Simulation summary

Crystal; Symmetry; Method; Average imaginary part of the interband relative permittivity (800–2500 nm)
Ni7Pd; P-6m2; r2SCAN; 37
Cu3Au4Al2; C2/m, monoclinic; r2SCAN; 42
La2SiBC; P21/m, monoclinic; r2SCAN; 19
Ru2TaSn; I4/mmm, tetragonal; r2SCAN; 12
Y8CAs3S3; R-3m, rhombohedral; r2SCAN; 9.7
Au4In; Imma; r2SCAN; 40
V2CrNiIr2Al2; P-4m2; r2SCAN; 29
CaLa4N4; I4/m, tetragonal; r2SCAN; 5.4